Calculated properties

Calculations on La5PdAu2 [No. 55] with r2SCAN yield a CIE L* of 84, an a* of -1, a b* value of 10 and a chroma (C*ab) of 10. Calculations on HfTi2Te6 [No. 162] with r2SCAN+rVV10 yield an elastic stiffness C11 of 81.1 GPa, an elastic stiffness C12 of 18.7 GPa, an elastic stiffness C13 of 14.8 GPa, an elastic stiffness C33 of 34.6 GPa, an elastic stiffness C44 of 15.1 GPa and an elastic stiffness C15 of 5.2 GPa. With r2SCAN, we obtain for NbRhGa2 [P4/mmm] an ε1 at 633 nm of -0.53 and an ε″(633 nm) of 18. With r2SCAN+rVV10 shifted to the HSE06 gap, we obtain for La2YAuTe5 [No. 36] a calculated excess of the optical onset over the energy gap of 0.42 eV, a direct optical absorption onset E_onset at 10 μm⁻¹ of 1.43 eV, an absorption coefficient at 589 nm from direct transitions of 17 per μm and an ideal PCE at 0.5 μm absorber thickness (direct transitions only) of 10.3 %.